First-principles data

Crystal & Space group & System & Method & Least plasma energy over polarisations [eV] & Ratio of the second-greatest to the greatest of the three principal plasma energies & Reflectance at 413 nm [%] & Plasmonic quality −ε1/ε2 at 413 nm & Lightness L* & Redness a* \\
\hline
Fe3GaSi2 & No. 191 & wavelength: 413, thickness: 10 & r2SCAN & 2.11 & 0.63 & 43 & 0.00 & 79 & -2 \\